1. rhombohedral KAsGeO (R3m, #160): r2SCAN effective mass of electrons 0.42 m_0
2. tetragonal CaSrSn2O6 (P4/mmm, #123): PW91 effective mass of electrons 0.20 m_0
3. zinc-blende Si0.5Ge0.5, (001)-plane biaxial strain: +1.5%, cell clamped out of plane: WC (remark: doubtful: the result may have an error that comes from the set-up or the analysis) effective mass of electrons 0.28 m_0
4. Na3H6AsO7 (R3): PBE effective mass of electrons 0.50 m_0